First-principles data

[GGA-PBE] tetragonal ordered AlP0.5As0.5 (#115), Ge_P, 1/8 substitution: theoretical largest spacing between adjacent energy levels near the Fermi level = 0.957 eV, theoretical gap between the highest occupied and lowest unoccupied levels = 0.000 eV
[rev-vdW-DF2] orthorhombic PdSn, (100) facet, slab thickness = 6.1 Å: WF = 4.34 eV
[GGA-PBE] orthorhombic LaOS (#64), (110) facet, slab thickness = 13.4 Å (remark: doubtful: it includes the strain energy of another functional's geometry): surface energy σ = 0.90 J m⁻²
[GGA-PBEsol] full-Heusler GeLiPd2, V_Ge^0, periodic cell with 32 atoms: density of states within about 0.4 eV of the Fermi energy = 0.458 states/eV per atom